Computed values

Crystal & Symmetry & System & Functional & Remark & Result \\
\hline
AgCoS$_2$ & R$\bar{3}$m, no. 166 & - & r²SCAN & - & effective LO phonon energy ħω_LO 19 meV \\
C$_7$H$_3$N$_2$NaO$_6$ & P3$_1$21, no. 152 & - & r²SCAN+rVV10 and r²SCAN & - & largest thin-film piezoelectric coefficient e$_{31}$,f 0.06 C/m²; maximum piezoelectric energy-harvesting figure of merit (FOM) 0.09 GPa \\
Sc$_4$As$_3$Te & Cmmm, no. 65 & - & r²SCAN & - & rms vibrational amplitude of scandium along a single axis at T = 298 K 0.086 Å; rms vibrational amplitude of arsenic along a single axis at T = 298 K 0.076 Å; rms vibrational amplitude of tellurium along a single axis at T = 298 K 0.076 Å \\
CdAs$_2$ (cadmium diarsenide) & Pna2$_1$, no. 33 & - & r²SCAN+rVV10 & - & rms vibrational amplitude of Cd in the a direction at 298 K 0.125 Å; RMS atomic displacement (Cd, b axis, 298 K) 0.129 Å; 298 K rms displacement ⟨u_c²⟩^(1/2) of cadmium atoms 0.131 Å; rms vibrational amplitude of As in the a direction at 298 K 0.112 Å; RMS atomic displacement (As, b axis, 298 K) 0.107 Å; 298 K rms displacement ⟨u_c²⟩^(1/2) of arsenic atoms 0.108 Å \\
Ag$_2$CdSnSeS$_3$ & Cm, no. 8 & - & r²SCAN+rVV10 and r²SCAN & signs depend on the cell's orientation & piezoelectric strain coefficient d$_{11}$ 0.7 pC/N; piezoelectric strain coefficient d$_{12}$ 0.6 pC/N; piezoelectric strain coefficient d$_{13}$ -0.9 pC/N; piezoelectric strain coefficient d$_{15}$ 21.1 pC/N; piezoelectric strain coefficient d$_{24}$ -17.6 pC/N; piezoelectric strain coefficient d$_{26}$ -2.8 pC/N \\
NZP-type RbHf$_2$(PO$_4$)$_3$ & - & - & r²SCAN & - & static dielectric constant κ 8.8 \\
LaAu3(CN)6·3H2O & P63/mcm & - & r²SCAN+rVV10 & - & rms vibrational amplitude of lanthanum along a single axis at T = 298 K 0.099 Å; rms vibrational amplitude of gold along a single axis at T = 298 K 0.134 Å; rms vibrational amplitude of carbon along a single axis at T = 298 K 0.137 Å; rms vibrational amplitude of oxygen along a single axis at T = 298 K 0.210 Å; rms vibrational amplitude of nitrogen along a single axis at T = 298 K 0.155 Å; rms vibrational amplitude of hydrogen along a single axis at T = 298 K 0.234 Å \\
B2 TiRu & Pm$\bar{3}$m, no. 221 & at T = 600 K & r²SCAN & - & size of cubic forces relative to harmonic forces in per cent for classical thermal motion 13; percentage contribution of four-phonon processes to the scattering of heat-carrying phonons 15; percentage of lattice thermal conductivity from wave-like tunnelling 0.00 \\